DFT results

compound, space group, theory, formation energy per atom [eV per atom]
Ti2Sn, I4/mmm, DFT (r2SCAN), -0.3
NbZr2TiN4 (niobium zirconium titanium nitride), "Pmm2, #25", MS2, -1.6